Calculated properties

- Rb2U3O8(TeO3)2 in P-1: r²SCAN theoretical least direct gap with spin-orbit coupling 1.91 eV
- K2PoCl6 in P2_1/c, No. 14: r²SCAN+rVV10 theoretical least direct gap with spin-orbit coupling 2.54 eV
- La3SbO7 in Cmcm, No. 63: r²SCAN theoretical least direct gap with spin-orbit coupling 3.79 eV
- Hg2PdF4 in Immm, No. 71: r²SCAN+rVV10 theoretical least direct gap with spin-orbit coupling 1.92 eV
- Ag2AuPSe4 in I-4, No. 82: r²SCAN+rVV10 theoretical least direct gap with spin-orbit coupling 0.20 eV
- K2CaZnBi2 in Ibam, No. 72: r²SCAN+rVV10 theoretical least direct gap with spin-orbit coupling 0.58 eV